First-principles data

compound, space group, method, energy of formation [eV per atom], experiment
BaCd4Al2, I4/mmm, r2SCAN, -0.1, -
beta-SnS, Cmcm, HSE06+D3, -0.5, SnS (Pnma): formation enthalpy -100 kJ/mol (298 K)